Within transition-state theory on optB88-vdW//r2SCAN+rVV10, the reaction [C2H3O2]* + Hf(MeCp)2Me(OMe) → Me* + [C2H3O2]Hf(MeCp)2(OMe) (Hf(MeCp)2Me(OMe) = methoxo(methyl)bis(methylcyclopentadienyl)hafnium) at a full inhibitor layer of acetic acid (bound by AcOH + NH2* → C2H3O2* + NH3; 4.3 per nm²), less one molecule per cell, on amorphous Si$_3$N$_4$, surface groups: 4.3 NH$_2$/nm² + 4.3 NH/nm² (A = 1.16 nm², P = 10 Pa) (remark: not checked against measurements; an unconfirmed saddle; its edge-sharing tetrahedra may be unusually reactive; one patch of a glass that a learned potential made; the slab has a lower form; with estimated vibrations) is found to have a log10(r$_{net}$ / s⁻¹) per site at 150 °C, competing reactions neglected of -17.8, a log10(r$_{net}$ / s⁻¹) per site at 250 °C, competing reactions neglected of -15.2 and a log10(r$_{net}$ / s⁻¹) per site at 350 °C, competing reactions neglected of -13.5. Within transition-state theory on optB88-vdW//r2SCAN+rVV10, the reaction O-H* + RuCp2 → O-Ru(C5H5)* + CpH (RuCp2 = bis(cyclopentadienyl)ruthenium) at a full inhibitor layer of acetic acid (bound by AcOH + OH* → C2H3O2* + H2O; 3.4 per nm²) on amorphous SiO$_2$ with 4.1 OH/nm² (A = 1.45 nm², P = 10 Pa) (remark: not checked against measurements; an unconfirmed saddle; one patch of a glass that a learned potential made; the separated products may be too high; the slab has a lower form; with estimated vibrations) is found to have a log10(r$_{net}$ / s⁻¹) per site at 150 °C, competing reactions neglected of -28.5, a log10(r$_{net}$ / s⁻¹) per site at 250 °C, competing reactions neglected of -23.2 and a log10(r$_{net}$ / s⁻¹) per site at 350 °C, competing reactions neglected of -19.6. The reaction HfCp(NMe2)3 → Hf(C5H5)(NMe2)2* + NMe2* (HfCp(NMe2)3 = (cyclopentadienyl)tris(dimethylamido)hafnium) at a full inhibitor layer of ethanethiol (bound by EtSH → C2H5S* + ½ H2; 6.1 per nm²), less one molecule per cell, on bare (110) face of tungsten (A = 1.48 nm², P = 10 Pa) was studied in transition-state theory on r2SCAN+rVV10 (remark: not checked against measurements; from a constrained structure, not a true saddle; the final products' energy is unknown; the inhibitors move aside, over an unknown barrier; with estimated vibrations), where its log10(r$_{net}$ / s⁻¹) per site at 150 °C, competing reactions neglected equals -40.1, its log10(r$_{net}$ / s⁻¹) per site at 250 °C, competing reactions neglected equals -33.8 and its log10(r$_{net}$ / s⁻¹) per site at 350 °C, competing reactions neglected equals -29.5. Within transition-state theory on optB88-vdW//r2SCAN+rVV10, the reaction HfCp(NMe2)3 → C11H22HfN3* + H* (by C-H scission; HfCp(NMe2)3 = (cyclopentadienyl)tris(dimethylamido)hafnium) at a full inhibitor layer of methanethiol (bound by MeSH → CH3S* + ½ H2; 6.3 per nm²) on bare (0001) face of ruthenium (A = 1.57 nm², P = 10 Pa) (remark: not checked against measurements; a product has no bond to the surface, and might desorb; an unconfirmed saddle; assumes that the H is carried off; the inhibitors move aside, over an unknown barrier; with estimated vibrations) is found to have a log10(r$_{net}$ / s⁻¹) per site at 150 °C, competing reactions neglected of -19.2, a log10(r$_{net}$ / s⁻¹) per site at 250 °C, competing reactions neglected of -16.9 and a log10(r$_{net}$ / s⁻¹) per site at 350 °C, competing reactions neglected of -15.2. Within transition-state theory on r2SCAN+rVV10, the reaction O-H* + SiMe3Cl → O-SiMe3* + HCl (SiMe3Cl = chlorotrimethylsilane) on amorphous Al$_2$O$_3$ with 7.2 OH/nm² (A = 1.11 nm², P = 10 Pa) (remark: this method missed its lab check on sticking probabilities; a lower path may exist; one patch of a glass that a learned potential made; other bonds change too; the slab has a lower form) is found to have a log10(r$_{net}$ / s⁻¹) per site at 150 °C, competing reactions neglected of 0.9, a log10(r$_{net}$ / s⁻¹) per site at 250 °C, competing reactions neglected of 0.4, a log10(r$_{net}$ / s⁻¹) per site at 350 °C, competing reactions neglected of 0.2 and a log10(r$_{net}$ / s⁻¹) per site at 450 °C, competing reactions neglected of 0.0. Within transition-state theory on optB88-vdW//r2SCAN+rVV10, the reaction Hf(MeCp)2Me(OMe) → Hf(MeCp)2Me* + OMe* (Hf(MeCp)2Me(OMe) = methoxo(methyl)bis(methylcyclopentadienyl)hafnium) on clean (100) surface of TiN (A = 1.16 nm², P = 10 Pa) (remark: r2SCAN+rVV10 missed its lab check on sticking probabilities; the product can fall back, so it assumes a further step that takes 1 s; with estimated vibrations) is found to have a log10(r$_{net}$ / s⁻¹) per site at 150 °C, competing reactions neglected of -3.9, a log10(r$_{net}$ / s⁻¹) per site at 250 °C, competing reactions neglected of -6.4, a log10(r$_{net}$ / s⁻¹) per site at 350 °C, competing reactions neglected of -8.1 and a log10(r$_{net}$ / s⁻¹) per site at 450 °C, competing reactions neglected of -9.3. The reaction O-H* + Hf(OtBu)4 → O-Hf(OtBu)3* + tBuOH (Hf(OtBu)4 = tetrakis(tert-butoxo)hafnium) on amorphous HfO2 with 6.7 OH per nm² (2.39 nm² cell, gas at 10 Pa) was studied in transition-state theory on ωB97M-V//r2SCAN+rVV10 (remark: r2SCAN+rVV10 missed its lab check on sticking probabilities; includes a surface proton's move; one patch of a glass that a learned potential made), where its log10(r$_{net}$ / s⁻¹) per site at 150 °C, competing reactions neglected equals 4.1, its log10(r$_{net}$ / s⁻¹) per site at 250 °C, competing reactions neglected equals 4.0, its log10(r$_{net}$ / s⁻¹) per site at 350 °C, competing reactions neglected equals 4.0 and its log10(r$_{net}$ / s⁻¹) per site at 450 °C, competing reactions neglected equals 4.0.